Formula & Symmetry & Case & Functional & Remark & Result \\
\hline
Sc$_{2}$MnPt$_{9}$ & P4/mmm, #123 & H$_\text{i}^{×}$ center, 24 atoms per supercell, pure elements as reference & DFT-PBEsol & - & defect formation enthalpy ΔH$_{f}$ 0.22 eV \\
SrZnGa2 & Cmcm & (001) surface, 13.4 Å film & optPBE-vdW & - & mean density of states in a window of roughly ±0.2 eV centred on E$_{F}$ 0.470 states/eV per atom \\
Ca$_{4}$HfNb$_{3}$N$_{8}$ & R$\bar{3}$m, #166 & O$_\text{N}$ center (next to 3 Ca and 3 Nb), x_O = 12.5% & optB86b-vdW & - & mean density of states in a window of roughly ±0.4 eV centred on E$_{F}$ 0.335 states/eV per atom \\
Hf$_{4}$Co$_{7}$Ge$_{6}$ & Im$\bar{3}$m, #229 & In$_\text{Hf}$ center, 1/8 substitution & DFT-r2SCAN & - & mean density of states in a window of roughly ±0.4 eV centred on E$_{F}$ 0.470 states/eV per atom \\
MnPdP & P4/nmm, #129 & - & optB88-vdW & - & net magnetic moment μ 0.63 μB/atom \\
Fr2Te3 & Cmc21 & (110) surface, 13.9 Å film & rMS-RPBEl & - & CBM depth below vacuum 2.76 eV \\
ZrBi(001) & P4/nmm, #129 & thickness t = 12.5 Å & DFT (LDA) & - & workfunction 4.63 eV \\
HfGaAl(001) & P4/nmm, #129 & thickness t = 7.0 Å & DFT-r2SCAN & - & mean density of states in a window of roughly ±0.2 eV centred on E$_{F}$ 0.816 states/eV per atom \\
Zn2SiO4-V & Imma & Mn substituting for Si, 1 in 4 & DFT-PBEsol & - & total magnetization of the cell 3 μB; highest spin moment of any atom 2.316 μB \\
Mg$_{2}$ZnN$_{2}$(100) & C2/m, #12 & thickness t = 9.3 Å & DFT-HSE06 & - & calculated E$_{g}$ 1.94 eV \\
MgZnAl & P$\bar{6}$2m, #189 & Cd$_\text{Mg}$ center, x_Cd = 16.7% & MS-PBEl & - & mean density of states in a window of roughly ±0.4 eV centred on E$_{F}$ 0.330 states/eV per atom \\
Ta$_{3}$WIr$_{4}$ & Pmmm, #47 & Au$_\text{Ir}$ center (next to 4 Ir, 6 Ta and 2 W), 1/16 substitution & BEEF-vdW & - & mean density of states in a window of roughly ±0.4 eV centred on E$_{F}$ 0.629 states/eV per atom \\
TaRu$_{2}$Rh & P4/mmm, #123 & Ta$_\text{Rh}^{×}$ center, 32 atoms per supercell, pure elements as reference & DFT-HSE06 & doubtful: it includes the strain energy of another functional's geometry & defect formation enthalpy ΔH$_{f}$ 0.85 eV \\
PtPdZn$_{4}$(110) & C2/m, #12 & thickness t = 13.4 Å & PET-MAD-S 1.6 (machine-learned potential) & - & specific surface energy 1.34 J m⁻² \\
MgHfSn$_{2}$ & R$\bar{3}$m, #166 & - & DFT-r2SCAN & - & mean density of states in a window of roughly ±0.2 eV centred on E$_{F}$ 0.361 states/eV per atom; mean magnitude of the group velocity on the Fermi surface 8.398 10⁵ m/s \\
Ca$_{4}$Ag$_{3}$Ge & R$\bar{3}$m, #166 & - & DFT-HSE06 & - & mean density of states in a window of roughly ±0.4 eV centred on E$_{F}$ 0.370 states/eV per atom \\
MoPd$_{2}$Au$_{2}$ & P$\bar{3}$m1, #164 & - & vdW-DF3-opt2 & - & mean density of states in a window of roughly ±0.2 eV centred on E$_{F}$ 0.776 states/eV per atom \\
Ca$_{5}$Pd$_{4}$Ag(101) & P4/mmm, #123 & thickness t = 13.7 Å & DFT-HSE06 & - & calculated E$_{g}$ 0.00 eV \\
NiZn$_{2}$Al$_{6}$ & P31m, #157 & V$_\text{Zn}^{×}$ center, supercell size: 27 atoms & DFT-HSE06 & - & mean density of states in a window of roughly ±0.4 eV centred on E$_{F}$ 0.305 states/eV per atom \\
KRhSe2 & P-3m1 & (10-10) surface, 6.6 Å film & DFT-HSE06 & - & calculated E$_{g}$ 1.08 eV \\
W4Rh5Zn & P4/mmm & (101) surface, 10.9 Å film & DFT-PBEsol & - & mean density of states in a window of roughly ±0.2 eV centred on E$_{F}$ 0.715 states/eV per atom \\
Ti$_{3}$GaN(101) & P4/mbm, #127 & thickness t = 13.5 Å & optPBE-vdW & doubtful: it includes the strain energy of another functional's geometry & specific surface energy 2.30 J m⁻² \\
In2SnO5 & Cmcm & (001) surface, 5.2 Å film & DFT-PBEsol & - & calculated E$_{g}$ 0.82 eV \\
PbPdF4 & I4/mcm & Fe substituting for Pd, 1 in 4 & DFT-r2SCAN & - & a 5.872 angstrom; unit-cell parameter c 10.83 angstrom; average distance from the dopant site to its 4 nearest neighbors 1.955 angstrom; change in average atomic volume -0.404 % \\
CoNi$_{2}$ & - & (001)-oriented film, around 12 Å thick, {111} surface in the parent cubic setting, substitutional Pt on the outermost Ni sites & DFT-PBEsol & - & mean density of states in a window of roughly ±0.2 eV centred on E$_{F}$ 1.093 states/eV per atom; degree of spin polarisation around E$_{F}$ -69.12 %; highest spin moment of any atom 1.843 μB \\
TlCdZrF$_{7}$ & Cmcm, #63 & - & DFT-PBEsol & - & calculated largest gap near E$_{F}$ 4.988 eV; calculated energy gap between occupied and unoccupied states 4.988 eV \\
TaPd$_{2}$ & Immm, #71 & Pb$_\text{Ta}$ center, 1/9 substitution & DFT (LDA) & doubtful: it includes the strain energy of another functional's geometry & substitutional energy 1.94 eV \\
Ca$_{2}$Zn$_{2}$SiGe & P$\bar{6}$m2, #187 & V$_\text{Ge}^{×}$ center, 24 atoms per supercell, pure elements as reference & rMS-RPBEl & doubtful: it includes the strain energy of another functional's geometry & defect formation enthalpy ΔH$_{f}$ 2.06 eV \\
Zr$_{4}$NbNi$_{5}$Sn$_{5}$ & R3m, #160 & Ge$_\text{Sn}$ center (site 5 of 5), 1/15 substitution & DFT-r2SCAN & - & mean density of states in a window of roughly ±0.4 eV centred on E$_{F}$ 0.300 states/eV per atom \\
Sc$_{6}$O$_{5}$ & C2/m, #12 & V$_\text{O}^{×}$ center (site 3 of 3), 33-site supercell, μ_O at the O-rich limit & DFT-PBEsol & - & defect formation enthalpy ΔH$_{f}$ 6.07 eV \\
InGa$_{2}$AsSb$_{2}$(100) & Imm2, #44 & thickness t = 8.6 Å & DFT-r2SCAN & - & specific surface energy 0.54 J m⁻² \\
Ag$_{2}$Cu & Fmmm, #69 & - & DFT-HSE06 & - & calculated E$_{g}$ 0.00 eV \\